Computed values

We ran r2SCAN+rVV10 on a (001)-oriented tetragonal MgKP surface (space group P4/nmm, No. 129) and found that its ionisation energy is 2.1 eV.